α-quartz SiO2 (space group P3221), C on O's site next to interstitial Cu, charge +1, spin 1, about C1 symmetry by PBEsol on HSE06 geometries (remark: the ground state is unsure) → net spin on all the C atoms 1.07 electrons, net spin on all the Cu atoms 0.52 electrons, net spin on all the O atoms 0.33 electrons, net spin on all the Si atoms 0.08 electrons
low-density non-crystalline InGaZnO4 (mass density 4.75 g/cm³), O atom (bonded to 1 Ga and 2 Zn; 3.56 Å from the defect) at an O vacancy (charge +2; the missing O was bonded to 1 In and 3 Zn; nearest metals In at 2.0 Å, Zn at 2.0 Å, Zn at 2.3 Å, Zn at 3.1 Å and Zn at 3.2 Å) by DFT (r2SCAN) (remark: such values missed their lab check; a learned potential made the glass) → quadrupole coupling C_Q of ¹⁷O 4.63 MHz, field-gradient asymmetry η 0.37
clean Cu(111) surface, surface Cu atom (bonded to 9 Cu, and to F of the adsorbate; level with the adsorbate-free surface's top heavy atom; one of 6 alike) beside reacted XeF2 (split into Xe (with no bond to the surface) and 2 × F (on Cu)), θ = 1.14 nm⁻² by r²SCAN+rVV10 (remark: other products may be lower) → shortest bond length Cu-Cu 2.46 Å, longest bond length Cu-Cu 2.65 Å, bond length Cu-F (to the adsorbate) 2.05 Å
hexagonal MoS2 (2H, P63/mmc) with 6.25% Br occupancy of the S site (2.3×10²¹ Br atoms/cm³), bulk layered material, ordered neutral dopants, lattice constants fixed at pristine r2SCAN+rVV10 values, SOC neglected by LAK on r²SCAN+rVV10 geometries (remark: not checked against measurements; its carriers are neither clearly free nor bound; the conduction band edge is ill-defined) → shift on doping of the fourth-lowest level into which the conduction band edge splits (majority spin) 0.364 eV, spectral weight of the fourth-lowest level into which the conduction band edge splits (majority spin) 7 %
gaseous Ta(NEt2), name: (diethylamido)tantalum by ωB97M-V without VV10//ωB97X-D3(BJ) → dipole moment 1.69 D
hexagonal MoTe2 (2H, P63/mmc) with 6.25% P occupancy of the Te site (1.6×10²¹ P atoms/cm³), bulk layered material, ordered neutral dopants, lattice constants fixed at pristine r2SCAN+rVV10 values, SOC neglected by r²SCAN on r²SCAN+rVV10 geometries (remark: not checked against measurements; its carriers are neither clearly free nor bound) → energy of the conduction valley at K relative to the band edge (undoped host) 0.139 eV, change on doping in the energy of the conduction valley at K relative to the band edge -0.134 eV, depth of the valence valley at K below the valence band edge (undoped host) 0.071 eV
β-NbPd3 (space group Pmmn), r2SCAN structure, axes c < a < b by HSE06 + Boltzmann transport with a constant mean free path (remark: not checked against measurements) → transverse orbital magnetoresistance Δρ/ρ (averaged over three axes, with field times mean free path at 100 T nm) 1.5 %, transverse orbital magnetoresistance Δρ/ρ (averaged over three axes, with field times mean free path at 1000 T nm) 52 %, longitudinal orbital magnetoresistance Δρ/ρ (averaged over three axes, with field times mean free path at 100 T nm) 0.43 %, longitudinal orbital magnetoresistance Δρ/ρ (averaged over three axes, with field times mean free path at 1000 T nm) 8.4 %
gaseous ReO(OH), name: hydroxooxorhenium by ωB97M-V//ωB97X-D3(BJ) → Re 6s share of the orbital emptied by vertical ionization 53 %, Re 5d share of the orbital emptied by vertical ionization 41 %, O 2p share of the orbital emptied by vertical ionization 5 %, root-mean-square radius of the orbital emptied by vertical ionization 1.5 Å